Formula & Space group & Case & Functional & Result & lab value \\
\hline
Co$_{8}$Fe & I4/mmm & -1% uniaxial strain along [110] & DFT-r2SCAN & magnetic moment per atom 1.91 μB/atom & - \\
C$_{8}$H$_{6}$N$_{2}$O$_{2}$Se$_{4}$ & P-1 & +0.8% biaxial strain in the (100) plane & mTASK & m$_{h}$* (harmonic average over directions) 0.631 m_e & - \\
Al$_{5}$Cu$_{3}$Pt$_{2}$ & P4/mmm & - & MACE-MPA-0 (machine-learned potential) & wavenumber of the lowest-lying optical phonon at the Brillouin zone centre (negative if imaginary) 53.73 cm⁻¹ & - \\
C$_{14}$H$_{4}$Br$_{6}$N$_{4}$ & P-1 & - & rVV10 & Voigt–Reuss–Hill shear modulus 7.78 GPa; VRH-averaged elastic modulus E 20.18 GPa; polycrystalline Poisson's ratio ν (Hill average) 0.297 & - \\
zinc-blende gallium nitride & F-43m & +0.8% uniaxial strain along [110] & PET-OMat-S+D3(BJ) (machine-learned potential) & strain-induced change in total energy 0.683 meV atom⁻¹; uniaxial stress (tension positive) 2.297 GPa & - \\
ordered In$_{0.5}$Ga$_{0.25}$Al$_{0.25}$P & R3m & -1.6% biaxial strain in the (0001) plane & DFT-PBEsol & m$_{e}$* 0.11 m_e & - \\
ordered Ba$_{0.5}$Sr$_{0.5}$TiO$_{3}$ & Imm2 & - & optB88-vdW & calculated band gap E$_{g}$ 1.98 eV & Ba0.5Sr0.5TiO3 (alloy, Pm-3m): optical gap 3.05 eV (film, spin-coated at 5500 rpm on Si(100), annealed 850 C, reflectance Tauc plot) \\
LiBa$_{2}$O$_{2}$F & R-3m & - & SevenNet-0 (machine-learned potential) & wavenumber of the lowest-lying optical phonon at the Brillouin zone centre (negative if imaginary) 34.39 cm⁻¹ & - \\
InSc$_{2}$Te & R-3m & - & HSEsol & C13 63.13 GPa; C33 104.4 GPa; C44 59.80 GPa; polycrystalline Poisson's ratio ν (Hill average) 0.303; longitudinal sound speed in the polycrystalline material 4.438 km/s; transverse sound velocity v$_{t}$ of the polycrystalline aggregate 2.359 km/s & - \\
Sn$_{4}$PdCa & Cmcm & - & DFT-PBEsol & formation energy -0.46 eV/atom & - \\
Pb3Ge2Sn & I-4m2 & - & SevenNet-0 (machine-learned potential) & formation energy 0.19 eV/atom & - \\
SnZnK$_{2}$Se$_{4}$ & I-42m & - & DFT-HSE06 & formation energy -0.95 eV/atom & - \\